Computed values

Q: What does r2SCAN meta-GGA give for magnesium tantalate (MgTa2O6) in Pmn2_1, #31 (temperature: 300 K)?
A: The median mean free path Λ of thermal energy carriers is 14 nm, the median group velocity of heat-carrying phonons is 2.9 km/s and the median phonon lifetime (heat-carrying modes) is 4.4 ps.